r²SCAN run on Tc₃Si/a-Al₂O₃ stack (remark: a learned potential made the glass) finished: work function of the parted electrode = 4.255 eV, unrelaxed work of separation = 1.551 J/m²